First-principles data

rhombohedral Sc<sub>2</sub>SeTe<sub>2</sub> (No. 160) / rev-vdW-DF2 / calculated smallest direct gap: 0.938 eV
orthorhombic Ba<sub>2</sub>CdPBi (No. 36) / HSE06 hybrid DFT / calculated smallest direct gap: 0.902 eV / median energy of the optical transitions: 3.414 eV
Ba2HfOS3 (Immm) / HSE06 hybrid DFT / calculated smallest direct gap: 2.613 eV
orthorhombic Na<sub>2</sub>CdBr<sub>4</sub> (No. 65), ε_[001] = -1.5%, uniaxial / mTASK / calculated smallest direct gap: 5.354 eV